DFT results

Compound, Symmetry, System, Theory, Remark, Result
ZnInSn, F4̄3m, "(110) surface, 13.9 Å slab", r2SCAN+rVV10, -, electron work function 4.27 eV
Nb₃Rh, P4/mmm, "W atom occupying a Nb lattice site (WNb) (next to 8 Nb), substituted fraction x = 1/24", vdW-DF3-opt1, doubtful: it includes the strain energy of another functional's geometry, substitutional energy 0.17 eV